DFT results

FeMn3Pd3 (space group Cm) by HSE06 (remark: not the ground state; doubtful: it includes the strain energy of another functional's geometry) -> formation energy per atom -0.28 eV atom⁻¹